Computed values

Q: What does r2SCAN give for triclinic SrSeO3 (strontium selenite) (P1)?
A: The electron density of states mass is 3.9 m_e, the effective density of conduction states at 300 K is 2e+20 per cm³, the distance to the next conduction band is 0.07 eV, the hole density of states mass is 16 m_e, the effective density of valence states at 300 K is 1.7e+21 per cm³ and the distance to the next valence band is 0.12 eV.

Task: estimate the r2SCAN result for monoclinic K3Nd(PO4)2 (P2_1/m).
Answer: electron density of states mass 1.0 m_e, effective density of conduction states at 300 K 2.5e+19 per cm³, distance to the next conduction band 0.28 eV, hole mass 11 m_e, hole density of states mass 17 m_e and effective density of valence states at 300 K 1.7e+21 per cm³

Task: estimate the r2SCAN result for monoclinic Na2MgPuS4 (P2/m).
Answer: electron density of states mass 11 m_e, effective density of conduction states at 300 K 9.2e+20 per cm³, distance to the next conduction band of its spin 0.00 eV, hole mass 3.8 m_e, hole density of states mass 4.1 m_e and effective density of valence states at 300 K 2.1e+20 per cm³

Q: What does r2SCAN+U give for CaMnF5 (P21/c)?
A: The electron density of states mass is 13 m_e, the effective density of conduction states at 300 K is 1.2e+21 per cm³, the distance to the next conduction band of its spin is 0.02 eV, the hole mass is 7.4 m_e, the hole density of states mass is 12 m_e and the effective density of valence states at 300 K is 1e+21 per cm³.